First-principles data

Task: estimate the r2SCAN-D4//rev-vdW-DF2 result for solid In(C13H25N2)(Me)2 (C13H25N2 has SMILES CC(=CC(C)=NC(C)(C)C)[N-]C(C)(C)C) (molecular crystal, space group Fdd2, 2 formula units per primitive cell, hypothetical packing copied from the Al analogue) (remark: the same calculation in rev-vdW-DF2 missed its lab check on differences between like compounds; the real compound may be bridged, and far less volatile).
Answer: static sublimation energy without vibrational contributions 102.6 kJ mol⁻¹, sublimation enthalpy at 298 K, estimated as the static lattice energy magnitude minus 2RT 97.6 kJ mol⁻¹ and D4 dispersion contribution to the static sublimation energy 67.8 kJ mol⁻¹